First-principles data

Al2Te2Se (Cc) | Boltzmann equation in r2SCAN+rVV10 | wave-like tunneling fraction of the lattice thermal conductivity at room temperature from the Boltzmann transport equation with r2SCAN 1.41 % | lattice thermal conductivity anisotropy ratio κ_max/κ_min at room temperature (BTE, r2SCAN) 1.53 | lattice thermal conductivity along the least conductive direction at room temperature (BTE, r2SCAN) 4.20 W m⁻¹ K⁻¹ | mean relative phonon linewidth at room temperature (BTE, r2SCAN) 0.85 % | directionally averaged lattice thermal conductivity κ_L at room temperature from the r2SCAN phonon BTE 5.16 W m⁻¹ K⁻¹
InSbSe (P2_1/m) | r2SCAN+rVV10 | ΔE_f -0.45 eV atom⁻¹
BiPtSe (P213) | r2SCAN | compression modulus 101 GPa
Pb7GeO16 (Immm) | r2SCAN | ΔE_f -1.03 eV atom⁻¹
Ba2HgI6 (P2_1/c) | r2SCAN, of the electrons alone, at long wavelengths | optical anisotropy Δn 0.152 | refr. index 2.142
Bi2FeGaO6 (P1) | r2SCAN+U | ΔE_f -1.64 eV atom⁻¹
LaZnPO (P4/nmm) | HSE06 | magnetic moment 0.00 μB per atom
Y3In5O12 (Ia-3d) | r2SCANh, of the electrons alone, at long wavelengths | optical anisotropy Δn 0.000 | refr. index 1.988